First-principles data

- SnInRh2, film with its surfaces parallel to the (100) planes, about 9 Å thick ({110} on the underlying cubic axes), with Mg for the outermost In: DFT-PBEsol work function 4.45 eV
- Co4RhTi in F-43m: DFT-r2SCAN (remark: doubtful) density of states within about 0.4 eV of the Fermi energy 1.003 states/eV per atom, spin polarization near EF -58.33 %, maximum site-projected spin moment 1.814 μ_B
- CuAg2Li3 in Amm2: PET-MAD-S 1.6 (machine-learned potential) V/N 15.0 Å3/atom
- ZnIr2Hf in Fm-3m, Al-on-Zn substitution, 1 in 8: DFT-r2SCAN (remark: doubtful) density of states within about 0.4 eV of the Fermi energy 0.387 states/eV per atom
- Nb2MoNi in P4/mmm, (110) surface, 4.5 Å film: HISS (remark: doubtful: it includes the strain energy of another functional's geometry) surface energy σ 2.42 J/m²
- SnZr6GeSi2 in Amm2: MACE-MPA-0 (machine-learned potential) VRH shear modulus G 81.12 GPa, Young's modulus (Voigt–Reuss–Hill average) 198.1 GPa, highest Gamma-point phonon wavenumber of the calculated cell 321.9 1/cm, energy of mixing ΔE_mix (reference states: Zr3GeSi and Zr3SnSi, both in space group Cmmm) 7.873 meV atom⁻¹, νH 0.221, longitudinal wave velocity of the polycrystalline aggregate 5.845 km s⁻¹
- M-type TaTbO4(010) surface, 10.9 Å film: DFT-HSE06 maximum site-projected spin moment 5.909 μ_B
- BiAuOS in Cmme, Sn-on-Bi substitution, 1 in 8: DFT-PBEsol ΔE_sub 0.19 eV